DFT results

-2.4%-strained Si(111)/SiO2 interface model A with F migrating across site 22 on the Si³⁺–O–Si⁴⁺ path (θ(Si–O–Si) = 141°, total charge -1) by HSE06 (VASP, on relaxed structures) -> formation energy ΔE_f w.r.t. the atom in c-Si and a host carrying the same net charge -3.04 eV, ΔE of the hop 0.795 eV
Mg hopping along O-Si⁴⁺-O in amorphous SiO2, model A (around 41: Si-O-Si 128° and 150°) with charge +2 by PET-MAD (a learned potential) -> formation energy ΔE_f w.r.t. the atom in c-Si and a host carrying the same net charge -2.02 eV, ΔE of the hop 0.0657 eV
O jump along O–Si(IV)–O at site 42 (∠Si–O–Si = 123°, 127°) in amorphous SiO2 model E with a net charge of -1 by PET-MAD (a learned potential) -> formation energy ΔE_f w.r.t. the atom in c-Si and a host carrying the same net charge 3.97 eV, ΔE of the hop 1.03 eV
-2.4%-strained Si(111)/SiO2 interface model A with K migrating across site 8 on the Si³⁺–O–Si⁴⁺ path (θ(Si–O–Si) = 133°, total charge +1) by r2SCAN (CP2K, relaxed) -> formation energy ΔE_f w.r.t. the atom in c-Si and a host carrying the same net charge -5.10 eV, E_m 0.0716 eV
phosphorus diffusion via Si⁰–Si²⁺–O at the -7.0% strained Si(111)/SiO2 interface (model A, entry 20, d(Si–Si) = 2.39 Å, ∠Si–O–Si = 135°) for charge q = -5 by HSE06 (CP2K, on a learned potential's structure) -> formation energy ΔE_f w.r.t. the atom in c-Si and a host carrying the same net charge 1.31 eV, ΔE of the hop 2.58 eV
gallium diffusion via Si⁰-Si³⁺-O in the rough Si(001)/SiO2 interface model (entry 2, d(Si-Si) = 2.27 Å, ∠Si-O-Si = 124°) with a net charge of +1 by PET-MAD (a learned potential) -> formation energy ΔE_f w.r.t. the atom in c-Si and a host carrying the same net charge 0.7 eV, ΔE of the hop 3.30 eV
Li diffusion (q = +1) via the O–Si⁴⁺–O path around site 31 (∠Si–O–Si = 157° and 141°) in Si(001)/SiO2 interface model B at a strain of -1.5% by PET-MAD (a learned potential) -> formation energy ΔE_f w.r.t. the atom in c-Si and a host carrying the same net charge -1.18 eV, ΔE of the hop -0.145 eV
H hop along Si(0)-Si(+1)-O at total charge +1 (thick Si(001)/SiO2 interface, model H, entry #29, r(Si-Si) = 2.36 Å, θ(Si-O-Si) = 145°) by HSE06 -> formation energy ΔE_f w.r.t. the atom in c-Si and a host carrying the same net charge -1.46 eV, E_m 1.50 eV
As atom jumping along Si(0)–Si(III)–O in Si(111)/SiO2 interface model A (entry 13, d(Si–Si) = 2.34 Å, ∠Si–O–Si = 133°) at strain ε = -8.1% and charge q = -1 by PET-MAD (a learned potential) -> formation energy ΔE_f w.r.t. the atom in c-Si and a host carrying the same net charge 2.67 eV, ΔE of the hop 2.71 eV
B atom jumping along Si(0)–Si(III)–O in Si(110)/SiO2 interface model A (entry 1, d(Si–Si) = 2.33 Å, ∠Si–O–Si = 125°) at strain ε = -3.0% and charge q = +1 by HSE06 -> formation energy ΔE_f w.r.t. the atom in c-Si and a host carrying the same net charge 2.24 eV, ΔE of the hop -2.11 eV, E_m 0.956 eV
O–Ge_Si–O hop of Al in a-SiO2 (model A, +1 charge state, Ge at the Si⁴⁺ position, around 76, θ(Si–O–Si) = 137° and 158°) by HSE06 -> formation energy ΔE_f w.r.t. the atom in c-Si and a host carrying the same net charge -4.23 eV, ΔE of the hop 0.326 eV, E_m 1.47 eV